First-principles data

Formula; Symmetry; System; Theory; Remark; Result
Al8SbAs7; F-43m; B(As) center, ordered-alloy cell, site 4b, Al coordination number 4, mean interatomic distance to these Al atoms 2.48 Å; DFT-r2SCAN; this charge state isn't settled; Bader charge of the B atom in charge state 0 -2.02 e
paraguanajuatite (Bi2Se3); -; B(i) center; r²SCAN+rVV10; -; "Bader charge of the B atom in charge state +3 0.83 e; Bader charge of the B atom in charge state +1 0.50 e"
luzonite-type AlGa3As4; -; B(Al) center, ordered alloy; DFT-r2SCAN; -; Bader charge of the B atom in charge state 0 0.24 e
H-covered AlN(000-1); -; neutral B atom on Al's site, H on three top atoms in four, 1.00 nm² cell; r²SCAN+rVV10; -; "Bader charge of B in the second atomic layer 2.23 e; atoms-in-molecules charge of B, fourth atomic layer 2.18 e; q_Bader(B), sixth atomic layer 2.18 e"